DFT results

formula; space group; case; method; electron affinity χ [eV]
K₆O₂Se; #162; (112̄0) slab, 13.8 Å thick; DFT-PBEsol; 1.23
Pb₅S₃Se₂; #139; (110) slab, 6.0 Å thick; DFT-HSE06; 2.66